Simulation summary

r2SCAN run on triclinic Ca3PtZn3 (P-1, no. 2), Hg-for-Zn substitution (9-fold site), 1-in-12 replacement finished: unit cell dimension a = 4.224 angstrom, b = 5.794 angstrom, cell length c = 14.74 angstrom, average bond length at the dopant site (2 nearest neighbors) = 2.774 angstrom, relative change in volume per atom = 0.854 %
r2SCAN run on Pd8Te, (110)-oriented film, about 12 Å thick, with copper in place of the outermost palladium finished: E_vac − EF = 4.4 eV
HISS run on Nb3MoRu2, (010)-oriented film, t_film ≈ 13 Å, surface ∥ parent {110}_cubic, outermost Ru → Rh finished: mean density of states in a window of roughly ±0.2 eV centred on EF = 0.387 states/eV per atom
r2SCAN run on Ba2SrCaTe4 (P2/m) finished: bulk modulus B = 34 GPa
HSE06 run on MgLaSi2 (I41/amd), (110) surface, 7.6 Å film finished: calculated band gap = 0.0 eV
LDA run on tetragonal LiUN2 (I4_1/amd, no. 141), (001) face, film thickness 8.3 Å finished: E_vac − EF = 2.3 eV
HSE06 run on cubic Fr2PdH6 (Fm-3m, no. 225), (110) face, film thickness 6.4 Å finished: specific surface energy = 0.1 J m⁻²
HSE06 run on trigonal Rb2NaIrBr6 (P-3m1, no. 164), (10-10) face, film thickness 12.7 Å finished: calculated band gap = 3.3 eV